DFT results

PET-OMAD-S (machine-learned potential) run on SnCuO₂ [P4/nmm] finished: volume = 15.8 Å³/atom
GGA-PBE run on PbS, free-standing 2D crystal finished: ionization energy = 4.18 eV
HSE run on Sc₂GaN₃ [P3̄m1] finished: theoretical widest gap near the Fermi level = 1.900 eV, theoretical gap between filled and empty levels = 1.900 eV
GGA-PBE run on NbWO₄ [Cmmm], (010) facet, film 10.7 angstroms in thickness finished: density of states within about 0.2 eV of the Fermi level = 0.479 states/eV per atom
GGA-PBEsol run on Bi₂O₂Se [I4/mmm], (100) facet, film 7.7 angstroms in thickness finished: surface energy = 0.57 J/m2
HSE06@PBE run on rock salt LiI, (110) facet, film 8.5 angstroms in thickness finished: electron affinity = 1.96 eV; vs measured: LiI (Fm-3m): electron affinity = 1.4 eV
DFT-LDA run on ScBi2GaO6 [R3], Ge substituting for Bi (site 1 of 2), 1 in 8 finished: theoretical widest gap near the Fermi level = 1.833 eV, theoretical gap between filled and empty levels = 0.505 eV
r²SCAN run on CaHgOS [P6₃mc], F_O, doped with 25% fluorine, biaxially strained by +1.6% in the ordered crystal's own (0001) plane (remark: doubtful: the moment doesn't fit the electron count, so bands are partly filled on this k-mesh) finished: net spin moment of the cell = 0.796 μB, largest spin moment on one atom = 0.191 μB
RPBE run on Ni2GeSi [P21], (100) surface, 4.5 Å film finished: work function = 4.32 eV
GGA-PBE run on B33 HfNi finished: density of states within about 0.2 eV of the Fermi level = 0.675 states/eV per atom, mean Fermi velocity = 3.266 10⁵ m/s
r²SCAN run on Al4P2AsSb [Pm], Se substituting for As, 1 in 4 finished: theoretical widest gap near the Fermi level = 0.856 eV, theoretical gap between filled and empty levels = 0.000 eV
GGA-PBE run on TiVSi4 [F222], (110) surface, 6.1 Å film finished: work function = 4.19 eV